Computed values

* interstitial hydrogen at the (221)[1-10] Σ9 symmetric tilt grain boundary of CsCl-type RuAl, solute concentration at the boundary of 1 atom/0.80 nm²: RPBE (remark: not checked against measurements) most negative segregation energy from an interstitial site in bulk RuAl (negative if segregation is favoured) -0.39 eV